DFT results

[r2SCAN with a full core hole] amorphous-phase InGaZnO4, O atom (of a hydroxyl; neighbours Ga at 1.90 Å (which has 4 O), In at 2.17 Å (5 O); H at 0.981 Å; 0.98 Å from the defect) at interstitial H (charge +1; as a hydroxyl; nearest metals Ga at 2.5 Å, Ga at 2.6 Å, In at 2.6 Å, Ga at 2.9 Å and Zn at 3.1 Å), broadening = 1 eV, energy calibrated to expt. ZnO peak (remark: not checked against measurements; a learned potential made the glass): O K-edge XAS cross section at the maximum of the sole peak = 1.31 Mb